Computed values

compound & symmetry & functional & result \\
\hline
NaLuZn2F8 & I422 & r2SCAN & band gap Eg neglecting spin-orbit coupling (r2SCAN) 5.13 eV \\
C7H7IO3 & P21/c & r2SCAN+rVV10 & volume 10.3 Å3/atom \\
Ba5SrTe6 & C2/m & r2SCAN+rVV10 & electron DOS effective mass 0.95 mₑ; effective DOS Nc (T = 300 K) 2.3e+19 cm^-3; CB1–CB2 separation 0.35 eV; effective mass of holes 0.66 mₑ; density-of-states mass md* for holes 1.5 mₑ; VB effective density of states at 300 K 4.6e+19 cm^-3 \\
Sc6IrSb2 & P-62m & r2SCAN & (ρλ)_max (worst transport axis) 64.0 ×10⁻¹⁶ Ω m²; degree of transport spin polarisation 52 % \\
C14H12CdO8S & P2/c & r2SCAN+rVV10 & dNN(H–O) 0.98 Å; dNN(H–C) 1.08 Å; dNN(C–O) 1.26 Å; shortest C–C distance 1.38 Å; dNN(O–S) 1.44 Å; dNN(Cd–O) 2.20 Å \\
Ta6Nb3Zn & P21/m & r2SCAN & D(EF) 0.98 per eV per atom \\
Ce2InGe2 & P4/mbm & r2SCAN & mean net atomic charge of Ce from Bader analysis 1.35 e; mean net atomic charge of In from Bader analysis -0.37 e; mean net atomic charge of Ge from Bader analysis -1.17 e \\
CaNiRhAs2 & P4/nmm & r2SCAN & electron occupation of the 4p subshell per arsenic atom 3.8; occupied As 4p band center relative to the Fermi level -4.31 eV \\
Y4AuO7 & C2/m & r2SCAN & lightness (L*) 41; CIELAB a* 0.00; b* -10; CIELAB chroma 10 \\
Sc6Pd5Au & Cmmm & r2SCAN & width of the hyperbolic region 0.00 eV; average interband ε₂ between 800 and 2500 nm 8.5 \\
TaCoRh & P63/mmc & r2SCAN & 450 nm reflectance 54 %; 550 nm reflectance 58 %; 633 nm reflectance 58 %; 650 nm reflectance 59 % \\
MnCo & Cmmm & r2SCAN & total magnetic moment per atom 0.00 μ_B/atom \\